DFT results

Compound	Symmetry	Method	Phonon contribution to the resistivity at room temperature along the best-conducting axis [μΩ-cm]	Ratio of the largest to the smallest principal resistivity	Ziman resistivity ρe-ph at T = 77 K [μΩ-cm]	Phonon-limited TCR at room temperature [% per K]	Drude scattering time τ at room temperature [fs]	Plasma frequency (PBEsol) [eV]
Nb2CS MAX phase	P63/mmc	DFT (PBEsol)	21.27	3.01	3.40	0.40	6.8	5.12